First-principles data

[TaO(C3H7NO2)(OH)3(H2O)](aq), octahedral, singlet, ligand bound by 1 carboxyl O, protonated at amine N; ligand, in any protonation state: L-alaninate | B3LYP-D4/C-PCM with 12 explicit outer waters | average Ta–O bond distance for coordinated carboxy groups: 2.161 Å | mean Ta–O(oxido) bond length: 1.791 Å | average Ta–OH bond length: 1.983 Å | average Ta–OH₂ bond length: 2.411 Å | number of hydrogen bonds donated to outer-sphere water molecules: 5 | count of accepted hydrogen bonds from outer-sphere water: 5